Simulation summary

crystal	symmetry	system	functional	remark	result
vacancy-compensated In-doped Pca2₁ Hf0.5Zr0.5O2, In on 18.8% of cation sites and vacancies on 4.69% of O sites	-	stress-free, one quasi-random Hf13Zr13In6O61 cell, single domain, axis 1 the long one and 3 along the polarization as counted from fluorite	r2SCAN+rVV10	the polar phase is strongly distorted; a more distorted form of the stress-free polar phase is lower	clamped-ion e33 0.41 C m⁻²; e33, ionic part -0.85 C m⁻²; clamped-ion elastic stiffness constant c33 420 GPa
amorphous oxide with a metal composition of In:Ga:Zn = 3:1:2	-	Ga atom (bonded to 4 O; 3.28 Å from the defect) at interstitial H (charge -1; as H on metal; nearest metals Zn at 1.7 Å, In at 1.9 Å, In at 2.8 Å, Zn at 3.0 Å and Zn at 3.2 Å)	r²SCAN	not checked against measurements; a learned potential made the glass; usually not the lowest form at this charge; includes a lasting rearrangement of the glass; without the cell's charged background, about 0.2 eV higher per unit of positive charge; with the core hole its sign may differ	Ga 1s binding energy shift in the initial-state approximation, relative to the Ga mean in the pristine film 0.29 eV; Ga 1s binding energy shift without final-state effects, relative to the same atom in the absence of the defect -0.02 eV
Al	Fm-3m	O atoms dispersed at random in the lattice interstices, 12.0 per 100 lattice sites	PBEsol	-	d_min(O–O) 2.68 angstrom; shortest O–Al distance 1.77 angstrom; d_min(Al–Al) 2.66 angstrom
Ga-doped 3C-SiC (F-43m) with 3.7% of the C sites substituted (1.8×10²¹ cm⁻³)	-	periodic array of neutral dopants, at the undoped r2SCAN lattice, no spin-orbit coupling	LAK on r2SCAN geometries	not checked against measurements	shift of the conduction band minimum on doping, referenced to the host atomic cores 0.011 eV; CBM spectral weight 95 %; Ga contribution to the conduction band minimum 4.2 %; difference in conduction band edge energy between spin channels (minority minus majority) 0.017 eV
Ni3Sn	Pmmn	with the a axis shorter than b	RPBE	not checked against measurements	aa component of the squared intraband plasma frequency, (ħω_p,aa)² 20.6 eV²; squared Drude plasma frequency (ħω_p)² along b 14.4 eV²; square of the intraband plasma energy along the c axis 18.5 eV²
amorphous In-Zn oxide (In:Zn = 2:1)	-	Zn atom (bonded to 4 O; 2.60 Å from the defect) at interstitial H (charge -1; as a hydroxyl; nearest metals In at 2.5 Å, Zn at 2.6 Å, In at 2.7 Å, In at 2.9 Å and In at 2.9 Å)	HSE06 on r2SCAN geometries	such values missed their lab check; a learned potential made the glass; it may ionize in a larger cell; metals trap two of the electrons, and in HSE06 such forms are almost never as stable as charge +1; includes a lasting rearrangement of the glass	⁶⁷Zn NMR quadrupolar coupling parameter C_Q 24.8 MHz
Al2O3 (amorphous, 7.2 surface OH per nm²)	-	N atom (bonded to 2 C and Si; one of 2 alike) of intact adsorbed SiH(NMe2)3, coverage 0.90 per nm²	PBEsol ΔSCF on r2SCAN+rVV10 geometries	its lab check passed, but had no case like this; one small patch, and a learned potential made the glass; the surface is metastable, as it has a lower form	N 1s core-level binding energy (CLBE, from the surface's pre-adsorption vacuum level, aligned to one measured peak) 404.50 eV
4H-SiC	-	Ti(i) center, 4H polytype, charge +1, spin 3/2, about C3v symmetry, nucleus: Ti with 6 C at 2.12 to 2.34 Å and 6 Si at 2.22 to 2.47 Å, part of the defect and with the most spin	HSE06	-	spin-up minus spin-down electron count in the atom's Voronoi cell 1.552 electrons; l = 0 projected spin population in the atom's PAW sphere 0.013 electrons; PAW-sphere p spin population of the atom 0.022 electrons; d contribution to the site's PAW-sphere spin magnetisation 1.507 electrons